First-principles data

Calculations on HCOOH* → COOH* + H* on acac-precovered Ir(111) (3.1 acac/nm²) (1.61 nm² cell, acac: acetylacetonate) with rev-vdW-DF2 (remark: this method missed its lab check on clean surfaces' barriers; the layer rearranges into a lower form than its reference; the layer has a lower arrangement that the search missed; counts from the reactant's rearranged layer; the top may be too high, as its layer is in a higher form than the reactant's; the search may have missed a lower arrangement of the layer) yield an activation energy from the adsorbed reactant of 0.71 eV.

Calculations on the reactant complex of the gas-phase oxidative addition Rh(acac) + HBr → RhH(acac)Br (triplet; acac: acetylacetonate) with PW6B95-D3(BJ)//ωB97X-D3(BJ) (remark: not checked against measurements; a ground state's spin is unsure) yield a H − H(separated reactants) at 298 K of -61.0 kJ/mol.

Calculations on an O atom (bonded to 3 Ga; 3.92 Å from the defect) at an O vacancy holding two H (charge 0; as two H on metals; the missing O was bonded to 3 Ga; nearest metals Ga at 1.9 Å, Ga at 2.1 Å, Ga at 2.6 Å, Ga at 3.0 Å and Ga at 3.4 Å) in amorphous gallium-zinc oxide (5:1 Ga:Zn) with LAK on r2SCAN geometries (remark: such values missed their lab check; a learned potential made the glass) yield a ¹⁷O quadrupole coupling C_Q (eQV_zz/h) of 5.20 MHz.

Calculations on the reaction Nb(CH3O)5(g) + SiH3N(CH3)2(g) → Nb(N(CH3)2)(CH3O)4(g) + SiH3OCH3(g) (ligand exchange) with PBE0-D3(BJ)//ωB97X-D3(BJ) (remark: not checked against measurements) yield a TS enthalpy at 298 K relative to separated reactants (singlet pathway, step 2 of 2) of -4.0 kJ/mol.

Calculations on an O atom (bonded to 2 Ga and 1 Zn; 3.64 Å from the defect) at interstitial H (charge -1; as H on metal; nearest metals Zn at 1.7 Å, Zn at 1.7 Å, Ga at 2.6 Å, Ga at 3.0 Å and Zn at 3.6 Å) in In-Ga-Zn oxide (amorphous, 1:3:2 metal atomic ratio) with HSE06 on r2SCAN geometries (remark: such values missed their lab check; a learned potential made the glass; usually not the lowest form at this charge) yield a ¹⁷O quadrupole coupling C_Q (eQV_zz/h) of 5.13 MHz.

Calculations on neutral aqueous hydrolysis of MoO2(OH)–OMoO2OH (a cluster mimicking MoO3) at the Mo–O bond (+2 explicit H2O, pure H2O, hydrolysis) with LC-ωPBE-D3(BJ)/SMD//B3LYP-D4 (remark: this method missed its lab check; includes the metal's uptake of water; the metal may hold too few waters; forms with a further bridge, which can be much lower, were left out) yield a Gibbs free energy of association of the separated reactants into the reactant complex at 25 °C of -3.4 kJ/mol, a Gibbs energy of activation Δ‡G from separated reactants (molybdenum–oxygen bond cleavage, T = 25 °C) of 38.1 kJ/mol and a product-complex free energy at 25 °C, referenced to the free reactants of 17.3 kJ/mol.

With r2SCAN+rVV10 with HSE06 band edges, we obtain for a Na-for-Al substitution in Al4Sb3As in P-43m (atomically ordered alloy, each species in equilibrium with its pure elemental phase) (remark: not checked against measurements) a defect formation energy at mid-gap of 1.75 eV and a most stable charge state with the Fermi level at midgap of -1 e.

With DFT (r2SCAN), we obtain for an In atom (with a share of the trapped electrons; neighbours O at 2.12, 2.15, 2.21 and 2.33 Å; nearest metal Ga at 2.63 Å; 1.85 Å from the defect) at an O vacancy (charge 0; the missing O was bonded to 1 In and 2 Ga; nearest metals Ga at 1.4 Å, In at 1.9 Å, Ga at 2.2 Å, In at 3.6 Å and Ga at 3.7 Å) in amorphous indium-gallium oxide (1:1 In:Ga) (remark: a learned potential made the glass) a number of s electrons gained within the atom's sphere on introducing the defect of 0.11.

Calculations on an In atom (with a share of the trapped electrons; neighbours O at 2.15, 2.21 and 2.22 Å; nearest metal Ga at 2.69 Å; 3.52 Å from the defect) at interstitial H (charge -1; as a hydroxyl; nearest metals Ga at 2.6 Å, Ga at 2.6 Å, In at 2.6 Å, Ga at 2.6 Å and In at 2.7 Å) in In-Ga-Zn oxide (amorphous, 3:2:1 metal atomic ratio) with DFT (r2SCAN) (remark: such values missed their lab check, which had only other elements; a learned potential made the glass; it may ionize in a larger cell; metals trap two of the electrons, and in HSE06 such forms are almost never as stable as charge +1) yield a quadrupole coupling constant C_Q of ¹¹⁵In of -203 MHz and an asymmetry η_Q of the quadrupole coupling tensor of 0.63.

With HSE06 on r2SCAN+rVV10 geometries, we obtain for a freestanding (001)-oriented Hf0.5Zr0.5O2 thin film 6 cation layers thick, cut from the ferroelectric orthorhombic Pca2_1 phase (polar axis c, Hf and Zr in alternate planes, with 1 × (3 O replaced by 2 N) on each face per 26 Å² cell, faces named by its polarization as cut) (remark: not checked against measurements; the film left that phase as it relaxed, and what it became depends on the search; the k-mesh can miss a band edge) an ionisation potential at the negatively polarised face of 5.95 eV, an EA (positive polar face) of 3.78 eV, an electron affinity E_vac − E_C on the side with negative bound polarization charge of 2.26 eV and a calculated energy band gap (counting any surface states) of 3.7 eV.

With r2SCAN on r2SCAN+rVV10 geometries, we obtain for a surface O atom (bonded to 2 Al, and to B of the adsorbate; 0.2 Å above the adsorbate-free surface's top heavy atom; one of 2 alike) beside reacted BCl3 (split into BCl2 (on Al and O) and Cl (on Al)) on bare a-Al2O3 surface (surface coverage 0.90 nm⁻²) (remark: one small patch, and a learned potential made the glass; other products may be lower) an atoms-in-molecules (AIM) charge on O in the ground state of -1.64 e, a net Bader charge of the core-ionized oxygen atom, core-hole charge included of -0.94 e and an initial-state O 1s CLS range over like atoms (max − min) of 0.07 eV.

With r2SCAN+rVV10, we obtain for the band of the bend of OH bonded to Si (mixed with the bend of OH bonded to Ge; the highest in wavenumber of 3 such; one mode per cell) at the reacting site before the step Ge-O-H* + Hf(NMe2)4 → Ge-O-Hf(NMe2)3* + HNMe2 (earlier: GeCl4 binds at O-H and loses Cl as HCl, then H2O replaces the grafted group's Cl with OH, releasing HCl (three times)) on α-cristobalite SiO2(101) with 4.9 single silanols per nm² (1.6 nm² cell) a weight of the assigned motion in the band of 53 %.